NaNpN2 (C2/m, monoclinic) by r2SCAN shifted to the HSE06 gap => refractive index at long wavelengths 2.34, electronic permittivity 5.48, refractive index at 589 nm 2.46, birefringence at long wavelengths 0.696, birefringence at 589 nm 0.770, Abbe number 12